Calculated properties

MoO(PO<sub>4</sub>) (Cc, #9); r2SCAN+U; bulk modulus 65 GPa
Gd3GaO (Pnma), (100) surface; r²SCAN; surface energy 1.0 J/m2
CaMg<sub>4</sub>Ag<sub>2</sub> (P4<sub>2</sub>/mnm, #136); r2SCAN, with independent particles; film's extinction coefficient k at 193 nm 1.34; film's refractive index n at 193 nm 0.53; thickness for an optical density of 3 at 193 nm 88 nm
Ga2SbAs (I-42d); HSEsol; theoretical band gap 1.1 eV; vs experimental value: GaAs0.5Sb0.5 (alloy, F-43m): band gap = 0.81 eV